Simulation summary

an interface-adjacent O vacancy for o-HfO2(100) on a-SiO2 (4.5 Å into the orthorhombic HfO2 from interface 1, at a site bonded to 3 Hf) was studied in HISS (remark: one site in one model; shallow levels aren't counted; a nearby site is lower; a lower state of another sort isn't counted), where its favoured charge state with the Fermi level at the valence band edge of orthorhombic HfO2 equals 2 e and its thermodynamically stable charge state at EF = E_CBM of orthorhombic HfO2 equals -2 e.